Simulation summary

r2SCAN predicts that Ag₂MgSiS₄ (space group I4̄2m) has a lattice constant a of 5.468 Å and a lattice constant c of 11.60 Å. r2SCAN gives Ag₂Au₅ (space group P1̄) a density of states within about 0.4 eV of the Fermi level of 0.259 states/eV per atom. rev-vdW-DF2 predicts that neutral In_Pt in In₃Pt₂RhMg₃ (space group P31m) (periodic cell with 54 atoms) has a density of states within about 0.4 eV of the Fermi level of 0.404 states/eV per atom. PBEsol+DMFT gives neutral v_W (site 2 of 2) in CoIr₂W (space group Amm2) (periodic cell with 32 atoms) a largest lasting moment of a d shell in the paramagnet of 0.342 μB and a largest instantaneous moment of a d shell of 1.525 μB.